Calculated properties

## beta-Ga2O3 (space group C2/m), F on O's site next to a vacancy of Ga, on the Ga site with 4 O neighbours at a mean 1.84 Å and the O site with 3 Ga neighbours at a mean 1.91 Å, net spin 3 μB at charge +1 and 2 μB at charge 0, in a metastable form at charge +1
DD-r2SCAN results
remark: the host also self-traps holes; such barriers missed their lab check, and real ones can be far lower
ΔE_b for h⁺ capture (Marcus), initial charge state 0: 0.00 eV

## monoclinic HfO2 (space group P21/c), C on O's site next to Sn on Hf's site, on the O site with 3 Hf neighbours at a mean 2.08 Å, net spin 1 μB at charge +1 and 2 μB at charge 0
DD-r2SCAN results
remark: one charge is never the lowest (negative U); the spin is unsure; other motions may carry the capture; one vibration describes it poorly; the host also self-traps holes; from an extrapolated curve; such barriers missed their lab check, and real ones can be far lower
ΔE_b for h⁺ capture (Marcus), initial charge state 0: 0.00 eV